crystal & theory & remark & thermochemical threshold at 0 K [eV] \\
\hline
gas-phase ion-pair formation e⁻ + InH2(tBu) → InH2⁻ + tBu⁺ + e⁻ & ωB97M-V//ωB97X-D3(BJ) & not checked against measurements & 7.46 \\